Relaxed structures from a DFT study of Ga on Hf's site near the interface of amorphous HfO2 on amorphous InGa3Zn2O8

They can include metastable forms and reference structures, such as a clean host or a free molecule. Learned potentials proposed many of the starting structures, and made any amorphous part.

A periodic cell (Ga31Hf39In10O160Zn20, net moment 1 μB), relaxed in HSE06:
260
Lattice="11 0 0 0 11 0 0 0 25.96" pbc="T T T"
Ga 0.953 4.822 0.145
O 0.655 1.285 0.409
Ga 1.762 9.323 0.516
O 4.316 10.977 0.649
O 0.516 7.976 0.708
O 4.489 5.745 0.761
O 10.218 5.795 0.845
O 3.407 8.454 0.9
Zn 4.764 1.877 1
In 9.756 2.404 1.116
O 7.724 9.917 1.254
Zn 7.291 0.8 1.673
O 1.805 5.466 1.666
O 7.153 5.831 1.726
Zn 7.08 7.94 1.719
In 9.774 9.773 1.806
O 0.993 10.296 1.931
O 6.219 2.593 2.136
Zn 5.676 4.559 2.111
Ga 4.484 9.748 2.074
Ga 1.399 1.236 2.154
O 3.146 1.985 2.195
Ga 0.458 6.743 2.182
O 9.031 7.751 2.345
O 0.577 2.968 2.409
O 9.316 0.823 2.473
O 8.895 3.694 2.549
Ga 8.872 5.584 2.521
In 3.427 6.741 2.469
Zn 2.598 3.797 2.716
O 5.191 8.053 2.85
O 5.769 0.015 2.972
O 1.662 7.811 3.097
O 4.191 4.878 3.383
O 3.31 10.138 3.443
O 10.578 5.75 3.481
Zn 7.542 2.837 3.619
Zn 4.036 0.966 3.714
Ga 1.479 9.603 3.717
Ga 0.132 4.037 3.875
O 10.269 9.617 3.976
O 1.153 0.705 4.073
O 8.195 6.019 4.303
In 10.065 0.757 4.5
In 9.032 7.934 4.486
Ga 6.733 10.628 4.466
O 1.86 4.244 4.573
Ga 5.43 7.862 4.698
O 7.078 8.862 4.674
O 8.004 0.944 4.943
O 3.431 6.877 4.875
O 10.23 2.932 5.036
O 6.583 3.553 5.082
Ga 3.419 5.035 5.166
O 3.668 1.925 5.283
Ga 7.202 5.177 5.548
O 1.586 9.259 5.571
O 5.879 6.423 5.705
O 5.85 0.21 5.971
In 1.881 1.223 6.017
Ga 2.742 8.001 6.135
Zn 5.046 2.895 6.165
O 4.553 8.672 6.326
O 9.71 7.875 6.448
O 10.783 0.3 6.555
Zn 10.995 9.295 6.686
Ga 7.421 1.085 6.764
Ga 10.431 3.378 6.802
O 4.05 4.518 6.836
Ga 4.718 10.356 7.108
O 1.029 2.608 7.323
O 10.525 5.12 7.302
O 7.926 5.174 7.269
Zn 5.644 7.211 7.41
O 3.001 10.976 7.38
O 6.298 2.308 7.572
O 9.067 2.309 7.571
Ga 9.108 6.594 7.62
O 2.029 7.409 7.717
O 8.28 10.745 7.784
Ga 9.889 0.628 8.194
O 7.383 7.635 8.232
Zn 0.905 5.879 8.295
O 5.751 10.381 8.609
In 7.675 3.598 8.677
O 0.388 9.792 8.663
Ga 4.196 4.669 8.777
O 4.529 6.65 8.89
Ga 7.426 9.403 8.854
Ga 2.178 10.332 8.904
Zn 1.756 2.656 9.03
Zn 5.446 1.548 9.191
O 3.751 2.883 9.165
O 10.184 6.883 9.213
Ga 2.829 7.381 9.459
O 6.004 4.635 9.562
O 2.352 5.466 9.622
O 3.432 9.167 9.582
O 1.931 0.773 9.971
O 9.882 0.981 10.022
Ga 10.707 8.682 10.018
O 7.156 2.062 10.101
O 8.935 9.312 10.124
In 6.309 6.639 10.198
O 8.852 4.162 10.442
O 6.412 8.836 10.484
O 1.312 7.83 10.62
Ga 9.541 5.866 10.69
Ga 4.846 9.889 10.66
O 4.792 0.709 10.769
O 1.12 3.148 10.774
Ga 8.301 0.959 11.022
Zn 0.457 0.455 11.131
In 3.281 2.005 11.22
O 8.133 6.86 11.174
Ga 1.829 4.802 11.437
Zn 7.235 3.5 11.559
O 3.527 4.023 11.723
O 10.95 5.319 11.723
Ga 7.939 8.825 11.678
O 5.075 6.665 11.875
O 0.073 9.608 11.878
In 10.272 3.175 12.09
O 7.697 10.707 12.215
O 4.495 9.374 12.371
O 8.359 2.128 12.509
Ga 1.113 8.042 12.514
Ga 4.722 5.057 12.56
O 10.977 1.307 12.813
O 2.095 6.33 12.848
O 2.799 0.979 12.948
O 6.244 4.141 12.994
Zn 5.675 8.069 13.175
O 1.261 3.724 13.35
O 10.579 7.399 13.436
O 7.58 8.258 13.359
Zn 10.392 10.461 13.484
Zn 3.454 10.247 13.615
O 9.699 4.216 13.889
Hf 0.25 5.523 13.92
Hf 7.412 0.833 14.105
Hf 1.534 1.937 14.144
O 2.087 8.636 14.07
O 4.33 5.256 14.412
Zn 8.906 7.468 14.514
O 5.707 2.055 14.748
Hf 3.177 6.935 14.721
O 8.945 10.732 14.741
O 4.914 7.961 14.96
Hf 5.804 4.046 15.066
O 0.58 10.925 15.081
O 6.128 10.645 15.251
O 8.428 2.166 15.373
O 1.673 5.684 15.4
O 3.322 10.583 15.517
O 2.961 2.405 15.563
O 0.292 2.36 15.741
O 7.388 5.066 15.665
O 10.114 5.942 15.686
Hf 9.211 4.075 15.92
Hf 9.936 0.923 16.121
Hf 4.605 0.991 16.149
O 7.963 7.939 16.127
Hf 1.591 9.501 16.144
Hf 6.161 8.893 16.405
O 2.701 7.702 16.598
O 0.014 8.164 16.685
O 5.429 3.999 17.053
Hf 0.72 6.259 17.124
Hf 1.814 3.023 17.208
O 10.983 4.165 17.202
O 10.141 10.451 17.498
O 5.988 1.244 17.615
O 5.481 7.231 17.551
Hf 9.151 8.572 17.686
O 8.454 4.342 17.836
Hf 6.844 5.667 17.806
O 7.507 9.764 17.845
O 3.533 1.909 17.929
O 9.558 1.93 17.895
O 4.947 9.771 17.862
O 2.205 10.08 17.893
O 2.198 4.874 18.042
Hf 3.689 8.126 18.434
O 1.083 1.712 18.542
O 8.213 6.941 18.624
Hf 5.329 2.858 18.802
Hf 10.045 3.779 19.031
O 10.734 5.84 18.956
O 1.66 7.543 18.98
Hf 10.139 0.504 19.235
Hf 6.474 10.962 19.21
Hf 2.734 0.476 19.321
O 6.125 4.797 19.459
O 10.099 8.481 19.519
O 3.852 6.496 19.69
O 6.985 2.16 19.803
O 4.71 0.937 19.999
Hf 1.772 5.668 19.961
Ga 9.397 6.651 20.129
O 3.351 9.455 20.075
O 8.429 10.826 20.104
O 0.812 10.8 20.179
O 0.814 3.882 20.302
O 4.258 3.433 20.443
O 9.901 2.148 20.483
Hf 0.91 8.758 20.535
O 9.002 4.725 20.558
O 6.226 9.655 20.821
O 2.439 1.578 21.133
Hf 4.766 5.325 21.153
Hf 7.639 3.345 21.292
O 0.441 6.788 21.299
O 8.303 7.501 21.432
Hf 0.643 2.276 21.519
O 2.709 5.571 21.743
Hf 8.216 9.523 21.706
Hf 4.429 9.054 21.834
O 10.362 9.46 21.906
Hf 4.292 1.989 21.986
O 6.69 4.963 22.037
O 5.299 7.172 22.01
O 2.337 8.445 22.101
O 6.293 2.181 22.52
O 4.357 10.945 22.524
O 8.722 2.853 22.946
O 4.277 3.941 22.892
Hf 1.666 6.776 23.03
Hf 7.134 6.763 22.994
O 0.586 3.412 23.14
O 0.458 0.914 23.224
O 7.075 8.79 23.33
O 8.726 10.645 23.424
O 9.083 6.064 23.592
Hf 10.717 10.119 23.733
O 0.375 8.18 23.941
O 3.24 1.658 24.015
Hf 9.794 4.217 23.953
O 4.243 8.883 24.004
Hf 7.118 2.217 24.435
O 3.14 6.31 24.39
O 0.446 5.732 24.515
O 5.792 5.936 24.505
Hf 3.996 10.814 24.555
O 6.137 0.31 24.696
Hf 1.355 2.067 24.689
Hf 4.153 4.462 24.755
O 1.935 10.324 24.954
O 8.133 3.906 25.15
O 8.098 7.106 25.105
Hf 7.543 9.905 25.077
Hf 10.167 7.269 25.274
O 5.463 3.015 25.415
Hf 4.575 7.429 25.388
O 10.756 3.421 25.549
O 2.388 3.737 25.489
O 9.66 9.405 25.477
Zn 7.207 5.415 25.823
O 8.261 1.273 25.866
O 6.201 8.45 25.941

A periodic cell (Ga61Hf79In20O320Zn40, charge +1), relaxed in HSE06:
520
Lattice="11 11 0 -11 11 0 0 0 25.96" pbc="T T T"
O -4.756 8.367 0.012
Ga 0.877 15.812 0.126
Ga 0.864 4.841 0.16
O 0.64 1.319 0.383
O 0.607 12.289 0.408
Ga -9.23 9.288 0.531
Ga 1.822 9.345 0.565
O 4.529 5.73 0.7
O -6.759 10.967 0.659
O 4.364 10.968 0.655
O 4.473 16.73 0.727
O 0.595 18.884 0.657
O 0.528 8.056 0.821
O -0.714 5.827 0.922
O -7.575 8.437 0.901
O 3.479 8.452 0.887
O -0.81 16.791 0.869
Zn -6.265 12.861 1.008
Zn 4.748 12.891 0.993
In -1.254 2.443 1.102
In -1.272 13.379 1.105
O -3.305 9.884 1.339
O 7.663 9.975 1.25
O 1.838 5.487 1.645
O 1.779 16.45 1.644
O -3.788 16.838 1.611
O -3.831 5.848 1.709
Zn -3.73 11.776 1.738
Zn 7.264 11.86 1.672
Zn -3.943 7.941 1.795
Zn 7.091 7.942 1.764
In -1.221 9.767 1.838
In 9.722 9.828 1.835
O -10.056 10.285 1.899
O 1.046 10.334 1.961
Zn -5.281 15.553 2.033
Ga -6.542 9.739 2.081
Ga 4.52 9.775 2.106
Ga -9.622 12.254 2.133
O -4.799 13.584 2.138
O 6.207 13.62 2.127
Zn 5.678 15.583 2.067
Ga 1.386 12.254 2.156
O -7.875 12.999 2.19
O 3.137 12.992 2.183
Ga 0.454 17.728 2.191
Ga 0.516 6.749 2.252
O -1.949 18.811 2.308
O 0.572 3 2.391
In 3.476 6.75 2.43
O -1.966 7.735 2.358
O 0.563 13.976 2.403
In 3.413 17.741 2.439
O -2.116 3.726 2.537
Ga -2.109 5.613 2.541
O -1.67 11.806 2.486
O 9.307 11.86 2.469
O -2.132 14.658 2.545
Ga -2.127 16.53 2.494
Zn 2.623 3.826 2.686
Zn 2.595 14.812 2.692
O 5.239 8.065 2.836
O -5.824 8.05 2.86
O -5.265 11.011 2.99
O 5.775 11.053 2.998
O 1.736 7.825 3.124
O 1.642 18.814 3.091
O 4.243 4.909 3.341
O -7.731 10.143 3.428
O 4.193 15.898 3.359
O -0.398 5.769 3.534
O 3.348 10.146 3.475
O -0.446 16.741 3.486
Zn -3.483 13.817 3.63
Zn 7.53 13.882 3.606
Ga -9.559 9.612 3.708
Ga 1.516 9.624 3.734
Zn -6.995 11.966 3.709
Zn 4.04 11.995 3.719
Ga 0.171 4.052 3.884
Ga 0.144 15.034 3.883
O -0.713 9.61 3.983
O -9.86 11.716 4.045
O -0.74 20.639 3.989
O 1.164 11.722 4.092
O -2.86 17.037 4.228
O -2.808 6.031 4.31
O 1.912 4.272 4.541
In -1.965 7.941 4.503
Ga -4.279 10.618 4.473
Ga 6.743 10.646 4.481
In -0.926 11.759 4.511
In 10.063 11.789 4.503
In -1.966 18.93 4.465
O 1.871 15.26 4.558
Ga -5.59 7.85 4.704
Ga 5.438 7.868 4.701
O -3.93 8.853 4.669
O 7.089 8.877 4.664
O 3.491 6.901 4.871
O -2.999 11.938 4.936
O 3.433 17.89 4.868
O -0.743 2.951 5.035
O 8.014 11.96 4.953
O -0.765 13.938 5.042
Ga 3.474 5.055 5.139
O -4.42 14.556 5.089
O 6.591 14.562 5.09
Ga 3.433 16.045 5.154
O -7.337 12.914 5.288
O 3.671 12.955 5.284
Ga -3.789 16.181 5.528
Ga -3.793 5.184 5.559
O 1.607 9.268 5.582
O 1.579 20.271 5.562
O -5.125 6.419 5.716
O 5.91 6.44 5.713
O -5.144 11.212 5.98
O 5.861 11.229 5.984
In -9.124 12.207 6.013
In 1.892 12.241 6.027
Ga 2.769 8.01 6.131
Ga 2.738 19.015 6.127
Zn -5.958 13.885 6.168
Zn 5.055 13.904 6.173
O -6.448 8.676 6.327
O 4.574 8.688 6.335
O -1.285 18.87 6.423
O -0.204 0.313 6.548
O -1.28 7.891 6.458
O -0.212 11.306 6.559
Zn 0.015 9.302 6.692
Zn -0.015 20.303 6.672
Ga -0.555 3.39 6.805
O 4.071 4.528 6.819
Ga -3.57 12.085 6.762
Ga 7.436 12.102 6.772
Ga -0.563 14.385 6.807
O 4.05 15.527 6.83
Ga -6.278 10.357 7.113
Ga 4.73 10.371 7.117
O -3.053 16.176 7.245
O 1.044 2.616 7.31
O -0.461 5.131 7.306
O -3.058 5.184 7.274
O 1.033 13.615 7.335
O -0.462 16.13 7.293
Zn -5.349 7.226 7.414
Zn 5.665 7.229 7.411
O -7.996 10.968 7.377
O 3.015 10.999 7.387
O -1.917 2.32 7.572
Ga -1.876 6.603 7.624
O -4.691 13.31 7.569
O -1.926 13.314 7.571
O 6.313 13.326 7.577
Ga -1.884 17.601 7.611
O 2.048 7.418 7.71
O 2.035 18.427 7.714
O -2.71 10.754 7.791
O 8.299 10.756 7.782
O -3.608 7.641 8.238
O 7.404 7.644 8.232
Ga -1.1 11.637 8.199
Ga 9.908 11.636 8.195
Zn 0.924 5.891 8.289
Zn 0.916 16.891 8.282
O -5.241 10.377 8.61
O 5.77 10.399 8.613
In -3.308 3.61 8.681
O 0.406 9.811 8.666
In -3.317 14.606 8.668
O 0.389 20.806 8.654
Ga 4.216 4.68 8.76
Ga 7.44 9.415 8.85
Ga 4.212 15.678 8.768
O -6.464 6.656 8.891
O 4.547 6.661 8.884
Ga -3.559 9.409 8.859
Ga -8.815 10.331 8.903
Ga 2.194 10.35 8.909
Zn 1.777 2.664 9.012
Zn 1.771 13.668 9.037
O -0.799 6.9 9.213
Zn -5.531 12.543 9.183
Zn 5.463 12.56 9.193
O -7.23 13.893 9.15
O 3.765 13.896 9.165
O -0.81 17.892 9.204
Ga 2.851 7.396 9.449
Ga 2.838 18.389 9.454
O 2.375 5.477 9.609
O -7.561 9.173 9.596
O 3.454 9.182 9.572
O -4.981 15.646 9.552
O 6.018 15.648 9.561
O 2.352 16.476 9.614
Ga -0.274 8.697 10.019
O -9.054 11.783 9.959
O 1.953 11.787 9.985
O -1.104 11.994 10.028
O 9.899 11.998 10.023
Ga -0.288 19.692 10.008
O -2.048 9.322 10.129
O 8.944 9.326 10.119
O -3.83 13.07 10.101
O 7.174 13.076 10.101
In 6.323 6.649 10.194
In -4.675 6.653 10.193
O -2.124 4.173 10.448
O -2.142 15.17 10.434
O -4.567 8.846 10.489
O 6.421 8.843 10.479
O 1.339 7.847 10.611
O 1.315 18.835 10.608
Ga -1.44 5.882 10.687
Ga -6.138 9.893 10.665
Ga 4.861 9.901 10.659
Ga -1.452 16.872 10.677
O 1.141 3.16 10.758
O -6.186 11.713 10.762
O 4.816 11.721 10.774
O 1.121 14.158 10.78
Ga -2.689 11.965 11.021
Ga 8.314 11.966 11.017
Zn -10.521 11.465 11.125
Zn 0.472 11.471 11.137
O -2.853 6.867 11.179
In -7.693 13.014 11.194
In 3.307 13.014 11.223
O -2.854 17.869 11.172
Ga 1.855 4.814 11.412
Ga 1.832 15.82 11.421
Zn -3.756 14.505 11.556
Zn 7.252 14.507 11.565
O 3.547 4.03 11.715
O -0.011 5.346 11.695
Ga -3.04 8.827 11.683
Ga 7.949 8.832 11.668
O 3.525 15.036 11.715
O -0.054 16.32 11.724
O -5.912 6.691 11.869
O 5.089 6.679 11.87
O 0.099 9.626 11.867
O 0.084 20.619 11.859
In -0.706 3.181 12.044
In -0.717 14.173 12.079
O -3.285 10.714 12.222
O 7.71 10.713 12.21
O -6.46 9.392 12.386
O 4.5 9.386 12.37
Ga 4.738 5.07 12.55
Ga 1.148 8.065 12.501
O -2.621 13.136 12.508
O 8.372 13.131 12.507
Ga 4.726 16.078 12.53
Ga 1.123 19.058 12.499
O -0.001 1.328 12.804
O 2.124 6.35 12.841
O 0.003 12.312 12.835
O 2.094 17.342 12.831
O -8.175 11.972 12.916
O 2.837 11.996 12.966
O -4.739 15.158 12.995
O 6.237 15.154 12.979
Zn -5.294 8.075 13.188
Zn 5.681 8.083 13.172
O 1.285 3.746 13.336
O 7.583 8.271 13.348
O -0.392 7.431 13.414
O -3.389 8.269 13.371
O 1.27 14.739 13.361
O -0.412 18.416 13.422
Zn -0.593 10.445 13.485
Zn 10.4 10.466 13.463
Zn -7.526 10.256 13.615
Zn 3.474 10.254 13.631
O -1.286 4.245 13.819
Hf 0.27 5.55 13.878
O -1.281 15.202 13.904
Hf 0.252 16.538 13.905
Hf 1.58 1.956 14.102
O 2.114 8.65 14.073
Hf -3.564 11.829 14.104
Hf 7.435 11.843 14.09
Hf 1.561 12.963 14.134
O 2.112 19.65 14.051
O 4.335 5.271 14.402
O 4.308 16.274 14.378
Zn -2.064 7.497 14.536
Zn -2.089 18.489 14.488
Hf 3.187 6.946 14.716
O -2.046 10.726 14.748
O 8.955 10.731 14.736
O -5.245 13.058 14.731
O 5.743 13.068 14.708
Hf 3.187 17.959 14.704
O -6.069 7.965 14.971
O 4.918 7.986 14.962
O -10.409 10.886 15.029
Hf 5.758 15.059 15.043
O 0.547 10.851 15.097
Hf -5.212 15.048 15.06
O -4.839 10.648 15.29
O 6.123 10.662 15.257
O 8.482 13.184 15.341
O 1.671 5.708 15.385
O -2.525 13.168 15.377
O 1.676 16.705 15.379
O -7.655 10.608 15.519
O 3.33 10.609 15.538
O -7.952 13.449 15.498
O 3.02 13.472 15.534
O -3.664 5.105 15.618
O -0.906 5.991 15.63
O 0.415 2.273 15.748
O -3.622 16.076 15.68
O -0.903 16.968 15.666
Hf -1.849 4.137 15.819
O 0.395 13.255 15.796
Hf -1.827 15.107 15.896
O 7.934 7.955 16.096
Hf -9.4 9.524 16.132
Hf -1.052 11.891 16.136
Hf 9.974 11.923 16.096
Hf -6.366 12.015 16.133
Hf 4.606 12.043 16.105
O -3.023 7.94 16.163
Hf 1.601 9.491 16.154
Hf -4.822 8.877 16.432
Hf 6.145 8.916 16.412
O 2.715 7.709 16.61
O 2.708 18.713 16.591
O 0.023 19.167 16.634
O 0.006 8.168 16.734
O 5.415 14.939 17.025
O -5.549 14.971 17.04
Hf 1.861 3.04 17.141
O -0.033 4.151 17.075
Hf 0.686 6.243 17.096
O -0.024 15.16 17.132
Hf 0.72 17.285 17.079
Hf 1.832 14.028 17.191
O 10.192 10.433 17.44
O 5.478 7.214 17.538
O -5.51 7.205 17.558
O -0.945 10.454 17.567
O -4.998 12.233 17.638
O 5.919 12.203 17.625
Hf -1.851 19.601 17.605
O -2.551 4.275 17.729
Hf -4.142 5.632 17.811
Hf -1.86 8.521 17.77
O 7.522 9.804 17.83
Hf -4.146 16.702 17.818
O -1.459 1.825 17.9
O -6.05 9.742 17.924
O -3.52 9.687 17.94
O -8.804 10.124 17.884
O 2.146 10.149 17.896
O -7.444 12.918 17.884
O -1.456 12.943 17.902
O 3.477 12.904 17.924
O -2.523 15.377 17.893
O 2.187 4.875 18.016
O 4.966 9.698 17.965
O 2.174 15.876 18.034
Hf -7.31 8.113 18.43
Hf 3.684 8.085 18.448
O 1.111 1.822 18.529
O 1.019 12.836 18.625
O -2.742 18.002 18.617
O -2.752 6.847 18.681
Hf 5.283 13.84 18.802
Hf -5.654 13.872 18.809
Hf -0.927 3.633 18.906
O -0.237 5.769 18.928
O -0.27 16.859 18.9
O 1.651 7.535 18.998
Hf -0.896 14.752 18.951
O 1.654 18.564 18.951
Hf -4.584 10.94 19.224
Hf 6.407 10.926 19.23
Hf 10.067 11.367 19.253
Hf -8.298 11.542 19.288
Hf -0.944 11.532 19.272
Hf 2.662 11.519 19.338
O 6.066 15.77 19.418
O -4.958 15.859 19.407
O -0.85 19.641 19.454
O -0.872 8.408 19.568
O 3.826 6.473 19.689
O 3.818 17.496 19.69
O 6.913 13.085 19.801
Hf 1.767 5.633 19.929
O -4.034 13.18 19.855
Hf 1.749 16.692 19.93
O -6.332 11.944 19.996
O 4.629 11.914 20.005
O -7.743 9.434 20.101
O 3.25 9.446 20.092
O -2.628 10.849 20.147
O 8.358 10.786 20.147
Ga -1.441 17.868 20.067
O -10.186 10.848 20.159
O 0.736 10.816 20.184
O 0.74 3.89 20.325
O -2.128 4.501 20.281
O 0.728 14.947 20.338
O -1.097 2.042 20.436
O -6.793 14.427 20.414
O 4.21 14.428 20.44
Hf -1.539 6.488 20.452
Hf 0.938 8.787 20.523
O -1.22 13.227 20.529
O -2.029 15.855 20.534
Hf 1.018 19.823 20.517
O 6.196 9.641 20.908
O -4.853 9.733 20.917
Hf 4.739 5.274 21.133
O -8.592 12.607 21.129
O 2.358 12.621 21.154
Hf 4.728 16.323 21.164
O 0.392 17.866 21.215
O 0.413 6.791 21.285
O -2.95 7.665 21.327
Hf 7.588 14.262 21.283
O -2.598 18.487 21.436
Hf 0.586 2.251 21.505
Hf -3.289 14.141 21.459
Hf 0.57 13.33 21.553
O 2.668 5.574 21.743
O 2.64 16.577 21.732
Hf 4.378 9.064 21.835
Hf 8.229 9.519 21.77
Hf -2.91 9.604 21.801
Hf -6.617 9.034 21.871
O -0.735 9.443 21.934
O -1.688 15.684 21.899
O -0.624 20.519 21.896
O -4.379 4.904 21.972
O -5.719 7.167 22.019
O 5.309 7.153 21.969
Hf -6.761 12.981 21.988
Hf 4.221 13.006 21.999
O -4.321 15.847 21.967
O 2.299 8.432 22.134
O 2.3 19.437 22.151
O -1.878 5.709 22.5
O 4.251 10.945 22.509
O -6.738 10.953 22.536
O -4.73 13.123 22.535
O 6.221 13.152 22.515
Hf -3.884 17.668 22.825
O -2.309 2.785 22.916
O -6.735 14.935 22.884
O 4.223 14.964 22.891
Hf -3.781 6.669 22.956
Hf 1.614 17.747 23.033
O 0.475 3.432 23.11
Hf 1.651 6.766 23.065
O 0.449 0.913 23.226
O 0.436 11.889 23.223
O -2.314 13.565 23.17
O 0.544 14.4 23.189
O 7.227 8.644 23.422
O -3.872 8.706 23.458
O 8.722 10.649 23.46
O -2.342 10.683 23.5
Hf -0.362 10.129 23.736
Hf -0.279 21.118 23.745
Hf -1.316 4.33 23.826
Hf -1.345 15.238 23.927
O 0.28 19.141 23.91
O 0.366 8.211 23.982
O -6.757 8.903 24.013
O 4.327 8.902 23.997
O -7.838 12.681 24.027
O 3.209 12.678 24.024
O -2.34 17.214 24.279
O 5.827 5.941 24.432
O 3.145 6.354 24.384
Hf 7.098 13.231 24.409
O 3.079 17.331 24.388
O 0.316 5.777 24.48
O -5.222 5.946 24.472
Hf -3.914 13.12 24.504
O 0.309 16.717 24.454
Hf -7.095 10.83 24.565
Hf 3.976 10.837 24.558
Hf 1.268 2.163 24.661
O -4.942 11.256 24.727
O 6.116 11.294 24.654
Hf 1.309 13.076 24.686
Hf 4.136 4.46 24.762
O -2.563 6.695 24.75
Hf 4.124 15.468 24.77
O -9.13 10.239 24.933
O -2.969 3.975 24.998
O 1.985 10.327 24.999
Hf 7.51 9.919 25.093
Hf -3.511 9.885 25.159
O -2.937 14.821 25.182
Hf -6.397 7.43 25.35
Hf -0.845 18.285 25.314
O 2.324 3.819 25.436
Hf -0.796 7.341 25.384
Hf 4.655 7.435 25.355
O -5.61 13.994 25.43
O 5.416 14.001 25.401
O -0.325 3.48 25.517
O -1.396 9.393 25.521
O -0.326 14.425 25.521
O 2.331 14.759 25.471
O -1.413 20.311 25.493
Zn -3.752 16.449 25.708
Zn -3.769 5.517 25.799
O 6.399 8.276 25.885
O -2.8 12.186 25.938
O 8.231 12.327 25.866
